1. Mn₂SrCs₂F₈ (R3̄m): PBE+U heat of formation -3.15 eV atom⁻¹